Calculations on MoNi₆Zn (#123) with r2SCAN+rVV10 yield a cell volume per atom of 11.1 Å3/atom.
Calculations on TaZnSi₂ (#123) with HSE (remark: doubtful) yield a mean carrier speed at the Fermi energy of 6.083 10⁵ m/s.
With r²SCAN, we obtain for Sn₃ZnSeTe₃ (#38) a heat of formation of -0.31 eV/atom.
Calculations on SrAgNiZn (#160) with r²SCAN yield a calculated band gap of 0.00 eV.
With GGA-PBEsol, we obtain for gold (#139) a near-Fermi-level density of states (DOS, window half-width ≈ 0.4 eV) of 0.282 states/eV per atom, a direction-averaged Drude plasma frequency of 9.108 eV, an intraband plasma energy for polarisation parallel to the basal plane of 9.010 eV, a Drude plasma energy ħω_p along the c axis of 9.300 eV, a direction-averaged resistivity scaling figure of merit (ρ0λ) of 8.222 10⁻¹⁶ Ω m² and a ρλ perpendicular to the c-axis of 8.505 10⁻¹⁶ Ω m². Experiment gives Au (Fm-3m) a plasma energy of 9 eV (approximate, Drude plasma energy) and a plasma energy of 9.01 eV (unscreened Drude value).
With HSE, we obtain for CaHfSb2 (R3m) (on the lattice of CaTiSb2) a calculated band gap of 0.00 eV.
Calculations on Hf2NSe (P63/mmc) with SevenNet-0 (machine-learned potential) yield a bulk modulus K of 172 GPa.
Calculations on Pb3Si5 (R3m) with MS-PBEl yield a cell volume per atom of 27.3 Å3/atom.